Mo on W's site in 2H-WSe2 (P63/mmc) (2H polytype, at the measured lattice, charge 0, atom: W with 6 Se at 2.52 to 2.53 Å, 3.3 Å from the defect) was studied in PBEsol ΔSCF on r²SCAN geometries (remark: such values missed their lab check, which had only other elements), where its core-level W 4f binding-energy shift (relative to the perfect crystal) equals 0.01 eV.